DFT results

Within r²SCAN ΔSCF on r²SCAN+rVV10 geometries, an N atom (in C8H21HfN2O2; bonded to 2 C and Hf; one of 2 alike) of the adsorbed product of the step O-Hf(NEtMe)3* + glycol → O-Hf(NEtMe)2(OCH2CH2OH)* + HNEtMe (earlier: Hf(NEtMe)4 binds at O-H and loses NEtMe as HNEtMe) on (101) face of alpha-cristobalite SiO2 carrying 4.9 hydroxyls per square nanometre as single silanols (adsorbate coverage of 0.61 per nm²) (remark: its lab check passed, but had no case like this; the product may have lower forms) is found to have a N 1s binding energy (referenced to the vacuum level of the adsorbate-free surface, calibrated to one measured line) of 403.00 eV. An O atom (bonded to 2 Ga and 1 Zn; 3.60 Å from the defect) at interstitial H (charge -1; as H on metal; nearest metals Ga at 1.6 Å, Ga at 2.5 Å, In at 2.7 Å, Ga at 3.2 Å and Ga at 3.8 Å) in amorphous InGaZnO4 with a low mass density of 5.24 g cm⁻³ was studied in HSE06 on r²SCAN geometries (remark: such values missed their lab check; a learned potential made the glass; usually not the lowest form at this charge), where its C_Q(¹⁷O) equals 5.41 MHz. polar o-Hf0.5Zr0.5O2 co-doped on the cation sublattice with La (12.5%) and Ta (12.5%) (unstressed, a single quasi-random Hf12Zr12La4Ta4O64 supercell, uniform P reversal in which polar and spacer layers trade places) was studied in HSE06 on r²SCAN+rVV10 geometries (remark: not checked against measurements; the polar phase is strongly distorted; the saddle didn't fully converge; the band's highest image may be no saddle), where its ferroelectric switching barrier equals 14.4 meV per formula unit. Mo(cyclo[CCHCHCHCHCH]) adsorbed on Mo/N-terminated β-Mo2N(001) was studied in rev-vdW-DF2 (remark: this method missed its lab check), where its formation energy referenced to solid Mo and gas-phase CH4 and H2 equals 6.54 eV. The recoil ejection of Cl from the surface of initially bare Si(100), with buckled dimers (p(2×2)), then modified (added Cl: 6.8 per nm²) (kick along the outward normal to the Cl atom, which has 1 Cl-Si bond to the surface and is outermost, 1.18 nm² cell at 0 K) was studied in r²SCAN molecular dynamics (remark: this method missed its lab check on differences between elements' cohesive energies; from the kinematics of one elastic head-on hit from behind, so not a sputtering threshold), where its kinematic minimum of the He ion energy for producing the threshold recoil equals 13.8 eV, its kinematic minimum of the Ne ion energy for producing the threshold recoil equals 5.43 eV, its kinematic minimum of the Ar ion energy for producing the threshold recoil equals 5.04 eV, its kinematic minimum of the Kr ion energy for producing the threshold recoil equals 6.01 eV, its kinematic minimum of the Xe ion energy for producing the threshold recoil equals 7.50 eV and its lowest primary electron energy able to impart the threshold recoil equals 75.6 keV. Within DD-PBE0 on HSE06 geometries, a nickel-for-hafnium substitution in monoclinic HfO2 [P2_1/c] (charge -1, spin 1/2, about C1 symmetry, nucleus: Ni with 6 O at 1.86 to 2.22 Å, part of the defect and with the most spin) (remark: transition-metal guests' couplings missed their lab check; the ground state is unsure; the orbital term is left out, and may be large) is found to have a ⁶¹Ni anisotropic hyperfine coupling (A_∥ − A_iso)/2 of -66.1 MHz. the reaction MoOFCl(g) → MoOCl(g) + F(g) was studied in CCSD(T)//ωB97X-D3(BJ) (remark: not checked against measurements; some of this molecule's thresholds have a large triples correction), where its dissociation energy at 0 K equals 5.59 eV. the CF⁻ + CF2 fragmentation channel of gas-phase C2F3⁻ (parent molecule: trifluorovinyl radical) was studied in ωB97M-V//ωB97X-D3(BJ) (remark: not checked against measurements), where its E_diss at 0 K equals 4.64 eV.